Computed values

1. an extra Ir atom in amorphous La2Si2O7, charge -1, mean over cells' lowest sites: r2SCAN meta-GGA (remark: a learned potential made the glass) Bader charge of Ir -0.43 e, net spin moment 0.0 μB
2. a-In-Zn-O (cation ratio In:Zn = 1:2), In atom (bonded to 5 O; 3.26 Å from the defect) at an O vacancy (charge 0; the missing O was bonded to 1 In and 3 Zn; nearest metals Zn at 1.6 Å, In at 1.6 Å, Zn at 2.2 Å, Zn at 2.8 Å and In at 3.3 Å): HSE06 on r2SCAN geometries (remark: such values missed their lab check, which had only other elements; a learned potential made the glass; it may ionize in a larger cell; the sign means little, as η is near 1) quadrupole coupling C_Q of ¹¹⁵In -280 MHz
3. bare Cu(110), band of the antisymmetric deformation of CH3 bonded to N (4 modes per cell) at the reacting site after the step SiMe3(NMe2) → SiMe3* + NMe2*, 1.1 nm² cell: DFT (PBEsol) (remark: such values missed their lab check in r2SCAN+rVV10; the product may have lower forms) harmonic wavenumber (intensity-weighted mean) 1418 cm-1
4. a-In-Ga-O (cation ratio In:Ga = 2:1), O atom (neighbours Ga at 1.88 Å (which has 4 O), In at 2.10 Å (5 O), In at 2.12 Å (5 O); 3.07 Å from the defect) at an O vacancy holding one H (charge -1; as H on metal; the missing O was bonded to 2 In and 1 Ga; nearest metals Ga at 1.9 Å, In at 2.2 Å, In at 2.3 Å, In at 3.0 Å and In at 3.6 Å): LAK on r2SCAN geometries (remark: such values missed their lab check; a learned potential made the glass; it may ionize in a larger cell; metals trap two of the electrons, and in HSE06 such forms are almost never as stable as charge +1; includes a lasting rearrangement of the glass) quadrupole coupling C_Q of ¹⁷O 4.12 MHz, field-gradient asymmetry η 0.19
5. amorphous In-Ga-Zn oxide (In:Ga:Zn = 3:2:1), O atom (bonded to 1 In and 2 Ga; 3.09 Å from the defect) at an O vacancy holding one H (charge +1; as H on metal; the missing O was bonded to 2 In, 1 Ga and 1 Zn; nearest metals Ga at 1.9 Å, Zn at 2.1 Å, In at 2.3 Å, In at 2.7 Å and In at 3.2 Å): r2SCAN meta-GGA (remark: such values missed their lab check; a learned potential made the glass) quadrupole coupling C_Q of ¹⁷O 5.94 MHz, field-gradient asymmetry η 0.57
6. alpha-alumina, defect pair of yttrium substituting for aluminum and yttrium substituting for aluminum, lowest-energy configuration for each charge state: HSE06 hybrid DFT (remark: the supercell may bias an open shell's anisotropy; a charge isn't stable at this strain; not checked against measurements) transition level above the valence band top at +2% biaxial strain in the (001) plane (0/-1) 7.672 eV
7. tungsten disulfide, recoiling S atom, 2H polytype, 3 W bonds, 150-atom cell, 0 K, lattice relaxed with r2SCAN+rVV10, recoil direction [0.8 -1 0.2 -0.14], 60° from a bond, straight path passing 1.4 Å from the S atom 2.8 Å ahead: r2SCAN molecular dynamics (remark: not checked against measurements; from the kinematics of one head-on collision with a free atom) minimum Xe ion energy to give the threshold recoil (for any lasting damage) 21.7 eV, minimum electron energy to give the threshold recoil (for any lasting damage) 171 keV
8. α-cristobalite SiO2(101) bearing 2.4 trimethylsiloxy groups and 2.4 OH per nm², one impact of a neutral 50 eV Ar atom, incident along the normal, on a line that passes 1.79 Å from H 0.4 Å above the top and 1.19 Å from H 0.1 Å below the top, slab at 0 K: r2SCAN molecular dynamics (remark: the slab is thin for this impact; one trajectory, not a mean) kinetic energy of the atoms that stay (at the run's end, after 435 fs) 6.35 eV, gain in potential energy (at the run's end, after 435 fs) 15.87 eV, energy carried off by the damping that stands for the surrounding solid (at the run's end, after 435 fs) 28.43 eV
9. monoclinic HfO2 (P21/c), interstitial Ta, in its lowest form at each charge: DD-r2SCAN (remark: not checked against measurements) lowest principal value of the elastic dipole (positive if it expands the crystal) (charge +1, Fermi level at the valence band top) 9.1 eV, middle principal value of the elastic dipole (positive if it expands the crystal) (charge +1, Fermi level at the valence band top) 21.1 eV, highest principal value of the elastic dipole (positive if it expands the crystal) (charge +1, Fermi level at the valence band top) 24.2 eV
10. O-substituted monolayer MoS2 (8.6 O per nm² on S sites), recoil ejection of MoO from the surface, kick away from the surface along its normal, on MoO as a whole incl. bridging ligands, 3 Mo-S, 2 Mo-O and 2 O-Mo anchoring bonds, Mo 1.63 Å below the topmost atom, 1.40 nm² cell, 0 K: r2SCAN meta-GGA mean Bader charge of the Mo bonded to it (before the kick) 1.37 e, mean Bader charge of the O bonded to it (before the kick) -0.95 e, mean Bader charge of the S bonded to it (before the kick) -0.53 e
11. pristine Al(111) slab, band of the Si-Al stretch of Al bonded to two Al, C, N and Si (one mode per cell) at the reacting site after the step SiMe3* → SiMe2* + Me* (earlier: SiMe3(NMe2) dissociates at its bond to NMe2), cell covering 1.1 square nanometres: DFT (PBEsol) (remark: the product may have lower forms) mean length of the stretching bonds 2.504 Å
12. tantalum diboride (P6/mmm), rhodium diffusion via vacancies, Ta-site substitutional–vacancy pair, vacancy also on the Ta site: optB86b-vdW on r2SCAN geometries (remark: the same calculation in r2SCAN missed its lab check) activation energy of diffusion at a fixed vacancy concentration 4.58 eV
13. the reaction SiH3N(CH3)2* → N(CH3)2* + SiH3* on Ni-terminated δ-Ni2Si(100) (axes b < a < c) precovered with 3.8 N(CH3)2 per nm², 1.05 nm² cell: harmonic transition-state theory on optB88-vdW//rev-vdW-DF2 (remark: the same calculation in rev-vdW-DF2 missed its lab check on clean surfaces' barriers; the surface itself rearranges; the layer rearranges into a higher form than its reference, and a lower one may exist; the barrier may be too high, as the path starts above the reactants' lowest state; may be too fast, as any rise to the separated fragments isn't counted) log10 of the forward rate constant in s⁻¹ (200 °C) -11.0, log10 of the forward rate constant in s⁻¹ (300 °C) -7.1, log10 of the forward rate constant in s⁻¹ (400 °C) -4.4
14. amorphous In-Ga-Zn oxide (In:Ga:Zn = 3:1:2), O atom (bonded to 3 In and 1 Zn; 3.67 Å from the defect) at interstitial H (charge +1; as a hydroxyl; nearest metals In at 2.4 Å, In at 2.4 Å, Ga at 2.4 Å, Zn at 2.6 Å and Zn at 3.2 Å): r2SCAN meta-GGA (remark: such values missed their lab check; a learned potential made the glass) quadrupole coupling C_Q of ¹⁷O -2.11 MHz, field-gradient asymmetry η 0.77
15. scission of surface-bound CCHCHC(O)CCHCHC into surface-bound CCHCHCO and CCHCHC on Pt(111): rev-vdW-DF2 C-C distance in the transition state (breaking bond) 1.97 Å, magnitude of the transition state's imaginary frequency (rigid slab) 451 cm-1, net Bader charge on the adsorbate in the transition state -0.60 e, zero-point correction to the forward barrier -0.06 eV
16. a-InGaZnO (In:Ga:Zn = 1:1:2), O atom (bonded to 1 Ga and 3 Zn; 3.74 Å from the defect) at interstitial H (charge -1; as a hydroxyl; nearest metals Zn at 2.4 Å, Zn at 2.4 Å, Zn at 2.5 Å, Zn at 2.8 Å and In at 2.9 Å): r2SCAN meta-GGA (remark: such values missed their lab check; a learned potential made the glass; it may ionize in a larger cell; metals trap two of the electrons, and in HSE06 such forms are almost never as stable as charge +1; includes a lasting rearrangement of the glass) quadrupole coupling C_Q of ¹⁷O -1.97 MHz, field-gradient asymmetry η 0.71
17. reactant complex of the gas-phase abstraction Ru(C6H6)(chd) + Br → Ru(cyclo[CH2CHCHCHCHCH])(C6H6) + HBr, doublet; chd: 1,3-cyclohexadiene: ωB97X-D3(BJ) C-H distance (bond that the reaction breaks) 1.10 Å, C-H Mayer bond order (bond that the reaction breaks) 0.93, Br-H distance (bond that the reaction forms) 3.29 Å, Br-H Mayer bond order (bond that the reaction forms) 0.00
18. polar orthorhombic (Pca21) HfO2 with Sc on 12.5% of the cation sites and compensating vacancies on 3.12% of the O sites, (111) film at -2% biaxial strain, one quasi-random Hf28Sc4O62 cell, uniform polarization reversal with the polar and spacer layers swapping roles: r2SCAN meta-GGA (remark: the same calculation in r2SCAN+rVV10 missed its lab check; real films switch at far lower fields) intrinsic coercive field from the path's steepest slope (forward) 13.9 MV/cm, intrinsic coercive field from the path's steepest slope (backward) 7.3 MV/cm
19. amorphous In-Ga-Zn oxide (In:Ga:Zn = 2:1:3), O atom (bonded to 1 In and 3 Zn at 1.93 to 2.14 Å), defect-free, quenched sample 5: r2SCAN meta-GGA (remark: such values missed their lab check; a learned potential made the glass) quadrupole coupling C_Q of ¹⁷O -1.54 MHz, field-gradient asymmetry η 0.47
20. H interstitial in amorphous In-W-O (In:W = 14:1), 156-atom supercell, sample 6: HSE06 hybrid DFT (remark: a learned potential made the glass; the activation energy is too high, to judge by measurements on In-Ga-Zn oxides) long-range migration barrier from the deepest site (charge +1) 1.51 eV
21. bixbyite indium oxide (Ia-3), defect pair of nitrogen substituting for oxygen and silicon substituting for indium, charge +4, C1 symmetry, local vibrational mode: the 3rd highest of 6 found about its light atoms: r2SCAN meta-GGA (remark: its lab check passed, but had no case like this; the defect has a further local mode, which wasn't calculated) harmonic wavenumber 873 cm-1, harmonic wavenumber (³⁰Si in place of ²⁸Si at the defect's Si) 863 cm-1, harmonic wavenumber (¹⁸O in place of ¹⁶O at an O 1.64 Å from the defect's Si) 858 cm-1
22. diffusive transport of oxygen along the Σ3[1-10](112) symmetric tilt GB in iridium (fcc): DFT (PBEsol) (remark: the same calculation in r2SCAN missed its lab check) activation energy including any defect formation (along [1-10]) 1.07 eV, activation energy including any defect formation (along [11-1]) 1.89 eV, activation energy in the easiest direction minus the bulk's -1.58 eV, activation energy in the easiest direction minus the bulk's, plus the segregation energy -2.45 eV
23. hexagonal lanthanum oxide (P-3m1), defect pair of nitrogen substituting for oxygen and silicon substituting for lanthanum, q = -2, O site (6 × La, 2.73 Å): r2SCAN meta-GGA (remark: such values missed their lab check) initial-state O 1s binding-energy shift from the perfect crystal (mean over 2 atoms 4.3 Å from the defect's centre) -0.21 eV
24. beta-silicon nitride (P6_3/m), defect pair of magnesium substituting for silicon and interstitial hydrogen, lowest-energy configuration for each charge state: r2SCAN meta-GGA (remark: not checked against measurements) relaxation volume (charge 0) 10.8 Å³